DFT results

- atomic Ru adsorbed on Al-terminated RuAl(100) precovered with 7.4 Al per nm², 1.07 nm² cell: rev-vdW-DF2 minimum bond length from adsorbed-species ruthenium to surface aluminum 2.38 Å